DFT results

crystal, symmetry, case, functional, remark, result
monoclinic Au2Ni3Sb2, Cm, -, r2SCAN meta-GGA, doubtful: it includes the strain energy of another functional's geometry, E_form -0.05 eV per atom
rhombohedral ordered Sc0.5In0.25Al0.25N, R-3m, ε_biax = +1.2% in the (0001) plane, DFT (PBEsol), -, out-of-plane strain normal to (0001) -0.582 %
orthorhombic LaMnCo, Imma, ε_biax = +1.5% in the (001) plane, DFT (PBE), -, net spin moment 1.06 μB/atom
tetragonal ordered In0.5Al0.5Sb, P-4m2, ε_biax = -1% in the (110) plane, B3LYP, -, calculated lowest direct bandgap 1.668 eV